Calculated properties

[r²SCAN+rVV10] amorphous SiO2 with 2.1 OSiMe3 and 2.1 OH per nm², surface O atom (bonded to 2 Si; 4.9 Å below the surface's top heavy atom; one of 17 alike) (remark: one small patch, and a learned potential made the glass; the surface is metastable, as it has a lower form): d(O–Si) = 1.64 Å